Compound; Symmetry; Case; Theory; Remark; Result
surface-fluorinated monoclinic HfO₂(001) bearing 7.6 bridging fluorine atoms per square nanometer; -; C atom (bonded to O and 2 C, and to O of the surface) of intact adsorbed hexafluoroacetylacetone (enol), coverage 0.95 per nm²; PBEsol ΔSCF on r²SCAN+rVV10 geometries; "not checked against measurements; one of several forms of this termination; the surface is metastable, as it has a lower form; at best metastable, as a reacted form is lower"; core-level C 1s binding-energy shift (relative to C bonded to O and 2 C in gaseous Hhfac, 1.31, 1.36 and 1.52 Å from its heavy neighbours) 0.34 eV
hydroxylated anatase TiO₂(001) slab with 4.7 terminally bound OH per nm² of surface; -; "C atom (in C6H15O3Ti; bonded to H, O and 2 C; one of 2 alike) of the adsorbed product of the step O-Ti(OiPr)3* + H2O → O-Ti(OH)(OiPr)2* + iPrOH (earlier: Ti(OiPr)4 binds at O-H and loses OiPr as iPrOH), coverage 0.78 per nm²"; PBEsol ΔSCF on r²SCAN+rVV10 geometries; "not checked against measurements; the real surface's full reconstruction is left out; the product may have lower forms"; core-level C 1s binding-energy shift (relative to C bonded to H, O and 2 C in gaseous Ti(OiPr)4) -0.27 eV
(2×2) phase of fcc-site O on Ir(111) at 1/4 ML coverage; -; "C atom (bonded to H, 2 C and Co; one of 5 alike) of intact adsorbed CoCp(CO)2, coverage 0.98 per nm²"; r²SCAN ΔSCF on r²SCAN+rVV10 geometries; "not checked against measurements; at best metastable, as a reacted form is lower; a bond of the surface opens"; "core-level C 1s binding-energy shift (relative to C bonded to H, 2 C and Co in gaseous CoCp(CO)2, after adding the adsorbate-free surface's work function) -1.19 eV; initial-state part of the C 1s shift (relative to C bonded to H, 2 C and Co in gaseous CoCp(CO)2, after adding the adsorbate-free surface's work function) 1.34 eV"
clean surface of Al₂O₃ in the amorphous phase; -; "C atom (bonded to 3 H and In; one of 2 alike) of intact adsorbed InMe3, coverage 0.90 per nm²"; r²SCAN ΔSCF on r²SCAN+rVV10 geometries; "not checked against measurements; one small patch, and a learned potential made the glass; partly dissociated, with a bond stretched by over 18%; at best metastable, as a reacted form is lower"; "core-level C 1s binding-energy shift (relative to C bonded to 3 H and In in gaseous InMe3) 0.22 eV; initial-state part of the C 1s shift (relative to C bonded to 3 H and In in gaseous InMe3) 1.02 eV; final-state (screening) part of the C 1s shift (relative to C bonded to 3 H and In in gaseous InMe3) -0.80 eV"
bare (010) surface of NiSi (space group Pnma, b < a and b < c); -; "C atom (bonded to 3 H and C; one of 4 alike) of intact adsorbed Si(OEt)4, coverage 0.44 per nm²"; PBEsol ΔSCF on r²SCAN+rVV10 geometries; "not checked against measurements; the thin slab distorts; the surface is metastable, as it has a lower form"; core-level C 1s binding-energy shift (relative to C bonded to 3 H and C in gaseous Si(OEt)4, after adding the adsorbate-free surface's work function) -0.24 eV
SiO₂ on 4H-SiC(0001) and (000-1) (model 3); -; "C atom (bonded to 1 P at 1.92 Å and 3 Si at 1.92 to 1.95 Å; bonded to the added P; 1.2 Å into the 4H-SiC from the interface at the Si face (0001) of 4H-SiC) at a Si dangling bond (backed by three C) with P in place of the Si (charge 0; 0.5 Å into the 4H-SiC from the interface at the Si face (0001) of 4H-SiC) in a stack"; PBEsol ΔSCF on HSE06 geometries; "atoms' shifts narrowly missed their lab check; one small model of the interface"; "core-level C 1s binding-energy shift (relative to the mean line inside the 4H-SiC without the defect) 0.67 eV; initial-state part of the C 1s shift (relative to the mean line inside the 4H-SiC without the defect) 0.75 eV; final-state (screening) part of the C 1s shift (relative to the mean line inside the 4H-SiC without the defect) -0.08 eV"
bare RuAl(110); -; "C atom (bonded to H and 2 C, and to Ru of the surface; one of 2 alike) of intact adsorbed RuCp2, coverage 1.00 per nm²"; r²SCAN ΔSCF on r²SCAN+rVV10 geometries; "not checked against measurements; partly dissociated, with a bond stretched by over 18%; at best metastable, as a reacted form is lower"; "core-level C 1s binding-energy shift (relative to C bonded to H, 2 C and Ru in gaseous RuCp2, after adding the adsorbate-free surface's work function) -1.46 eV; initial-state part of the C 1s shift (relative to C bonded to H, 2 C and Ru in gaseous RuCp2, after adding the adsorbate-free surface's work function) 1.17 eV; final-state (screening) part of the C 1s shift (relative to C bonded to H, 2 C and Ru in gaseous RuCp2, after adding the adsorbate-free surface's work function) -2.63 eV"
clean Cu(100); -; "C atom (bonded to H, 2 C and Hf; one of 5 alike) of intact adsorbed HfCp(NMe2)3, coverage 0.99 per nm²"; PBEsol ΔSCF on r²SCAN+rVV10 geometries; "not checked against measurements; the hole is probably overscreened in this small cell; a charge-transfer final state, so the main line may lie higher"; core-level C 1s binding-energy shift (relative to C bonded to H, 2 C and Hf in gaseous HfCp(NMe2)3, after adding the adsorbate-free surface's work function) 0.15 eV
(101) face of alpha-cristobalite SiO₂ carrying 4.9 hydroxyls per square nanometre as single silanols; -; "C atom (in a molecule with no bond to the surface; bonded to H, N and 2 C; one of 2 alike) of intact adsorbed SiH3(NiPr2), coverage 0.61 per nm²"; r²SCAN ΔSCF on r²SCAN+rVV10 geometries; not checked against measurements; core-level C 1s binding-energy shift (relative to C bonded to H, N and 2 C in gaseous SiH3(NiPr2)) 0.08 eV
bare Co(0001); -; "C atom (in CH3; bonded to 3 H, and to 3 Co of the surface; one of 3 alike) of the adsorbed product of the step AlMe* → Al* + Me* (earlier: AlMe3 monomer dissociates at its bond to Me, then the fragment gives Me to the face), coverage 1.19 per nm²"; r²SCAN ΔSCF on r²SCAN+rVV10 geometries; "not checked against measurements; the product may have lower forms"; "core-level C 1s binding-energy shift (relative to C bonded to 3 H and Al in gaseous AlMe3, after adding the adsorbate-free surface's work function) -0.56 eV; initial-state part of the C 1s shift (relative to C bonded to 3 H and Al in gaseous AlMe3, after adding the adsorbate-free surface's work function) 2.65 eV; final-state (screening) part of the C 1s shift (relative to C bonded to 3 H and Al in gaseous AlMe3, after adding the adsorbate-free surface's work function) -3.21 eV"
bare Si(111), with adatoms and rest atoms (2×2); -; C atom (bonded to 2 C and O) of intact adsorbed acetylacetone (enol), coverage 0.65 per nm²; PBEsol ΔSCF on r²SCAN+rVV10 geometries; "not checked against measurements; the real surface's full reconstruction is left out; at best metastable, as a reacted form is lower; less sure, as electrons probably drifted into a level that the hole pulls down"; core-level C 1s binding-energy shift (relative to C bonded to O and 2 C in gaseous Hacac, 1.31, 1.38 and 1.49 Å from its heavy neighbours) -2.12 eV
cubic BAs; F-43m; C on As's site next to C on As's site, charge 0, atom: C with 4 B at 1.59 to 1.79 Å, part of the defect; HSE06 ΔSCF on r²SCAN geometries; "such values missed their lab check; one k-point can split like atoms by about 0.3 eV"; core-level C 1s binding-energy shift (relative to C on As's site at charge -1) 0.57 eV